Calculated properties

bare Ni(111), recoil ejection of Ni from the surface, kick along the outward normal to the Ni atom, which has 9 Ni-Ni bonds to the surface and is outermost, 0.62 nm² cell at 0 K, one trajectory after a recoil of 6.479 eV
functional: r2SCAN molecular dynamics
kinetic energy of Ni along the surface normal at t = 119.49 fs: 0.73 eV
kinetic energy of Ni along the surface normal at t = 159.71 fs: 0.42 eV